Within DFT (r2SCAN), Si-site Sn at an a-type TED in hexagonal CSi (space group P6<sub>3</sub>mc) (polytype 4H, 1/3⟨11-20⟩(1-100) slip system, ξ = [0001], minimum-energy core among those found, linear defect density of 1 per 10.1 Å) is found to have a shortest interatomic distance from Sn in the bulk crystal (charge state 0) of 2.09 Å, a Löwdin charge of Sn in the bulk, charge state 0 of 1.09 e and a relaxation volume in the bulk, charge state 0 of 9.6 Å^3.